{"compound": "MoF5(a) + Si(a) → MoF4(a) + SiF(a) on tetragonal MoSi2(112) (Si-terminated)", "method": "harmonic transition-state theory on rev-vdW-DF2", "remark": "this method missed its lab check on barriers; further bonds break past the saddle", "log10 of the forward rate constant in site⁻¹ s⁻¹ at 200 °C and unit coverages": 7.4, "log10 of the forward rate constant in site⁻¹ s⁻¹ at 300 °C and unit coverages": 8.5, "log10 of the forward rate constant in site⁻¹ s⁻¹ at 400 °C and unit coverages": 9.2}
{"compound": "the reaction CH2C* → CH2* + C* on Al/Ir-terminated IrAl(110)", "method": "harmonic transition-state theory on RPBE//rev-vdW-DF2", "log10 of the forward rate constant in s⁻¹ at 200 °C": -9.8, "log10 of the forward rate constant in s⁻¹ at 300 °C": -5.8, "log10 of the forward rate constant in s⁻¹ at 400 °C": -3.0, "lg(k_rev/s⁻¹) at 300 °C, site-normalised, unit coverages": 5.6}
{"compound": "dissociation step AlH(N(CH3)3)(ad) → AlH(ad) + N(CH3)3(ad) on the Ru(0001) slab", "method": "harmonic transition-state theory on optB88-vdW//rev-vdW-DF2", "remark": "the same calculation in rev-vdW-DF2 missed its lab check on barriers", "log10 of the forward rate constant in s⁻¹ at 200 °C": 1.1, "log10 of the forward rate constant in s⁻¹ at 300 °C": 3.3, "log10 of the forward rate constant in s⁻¹ at 400 °C": 4.8, "lg(k_rev/s⁻¹) at 300 °C, site-normalised, unit coverages": 7.3}
{"compound": "the reaction CH3CH2CH2* → CH3CHCH2* + H* on Ni/Si-terminated NiSi(111)", "method": "harmonic transition-state theory on RPBE//rev-vdW-DF2", "remark": "the barrier may be too low, as DFT didn't follow the whole path", "log10 of the forward rate constant in s⁻¹ at 200 °C": -2.8, "log10 of the forward rate constant in s⁻¹ at 300 °C": -0.1, "log10 of the forward rate constant in s⁻¹ at 400 °C": 1.8, "lg(k_rev/s⁻¹) at 300 °C, site-normalised, unit coverages": 0.5}